Crystal & Space group & Case & Theory & Remark & Result \\
\hline
Mo$_{3}$O$_{12}$W & Pm, monoclinic & (001) biaxial strain, ε = +1.5% & rVV10 & - & cell parameter a 3.965 Å; cell length b 3.787 Å; c 13.85 Å; D$_{calc}$ 5.301 g/cm3; mean nearest-neighbor separation 1.788 Å; shortest bond length from W to its first coordination sphere 1.712 Å \\
GeSeSnTe & - & isolated sheet & HSE06@PBE & - & calculated energy band gap 0.92 eV \\
antifluorite dipotassium monoxide & - & uniaxially strained by -1.6% along [111] & PET-OMAD-S (machine-learned potential) & without LO-TO splitting & maximum zone-center phonon frequency (no LO-TO splitting) 207 cm⁻¹ \\
PbHfS3 & Pnma & - & PBE & - & calculated energy band gap 1.47 eV \\
Ge$_{3}$Si$_{2}$Sn & Imm2, orthorhombic & - & MACE-MPA-0 (machine-learned potential) & - & average volume per atom 23.8 Å³/atom \\
Hf$_{2}$O$_{8}$SiSn & Pmmm, orthorhombic & - & PBE0@PBE & - & calculated E$_{g}$ (direct) 4.638 eV \\
Mg$_{5}$O$_{8}$Zn$_{3}$ & R3m, rhombohedral & (0001) biaxial strain, ε = -0.5% & PBE & - & average volume per atom 9.8 Å³/atom \\
zirconium(IV) oxide (ZrO$_{2}$) & P4$_{2}$/nmc, tetragonal & - & PBE & - & lowest Γ-point phonon frequency excluding acoustic modes (imaginary reported as negative) 87.01 cm⁻¹ \\
MgZnSi2O6 & R3 & - & rigid-ion Morse (force field) & without LO-TO splitting & maximum zone-center phonon frequency (no LO-TO splitting) 920 cm⁻¹ \\
GdFe6Tl6 & Immm & - & PBE+U & - & maximum site-projected spin moment 7.050 Bohr magnetons \\
HfO$_{8}$Ti$_{2}$V & Cmmm, orthorhombic & uniaxially strained by +1.6% along [100] & PBEsol & - & distance from oxygen to the furthest atom in its first coordination sphere 2.067 Å; average lateral strain -0.231 % \\
CGa$_{2}$O & P-6m2, hexagonal & - & LDA & - & average volume per atom 11.2 Å³/atom \\
GeO$_{8}$Si$_{3}$ & P3, trigonal & uniaxially strained by +0.8% along [0001] & LDA & - & electron band mass 1.30 m_0 \\
Fe$_{2}$LaO$_{6}$Sr & P4/mmm, tetragonal & ferromagnetic (001) planes stacked antiferromagnetically & PBEsol & - & total magnetic moment per atom 0.00 μB/atom \\
Ba$_{2}$NbO$_{6}$Ru & P4/mmm, tetragonal & at p = 1.5 GPa & PBE & - & electronic DOS in a window of about ±0.2 eV centered on the Fermi energy 0.286 states/eV per atom; maximum site-projected spin moment 0.000 Bohr magnetons \\
AlN$_{2}$Y & P4/mmm, tetragonal & - & PBEsol & - & calculated E$_{g}$ (direct) 0.501 eV \\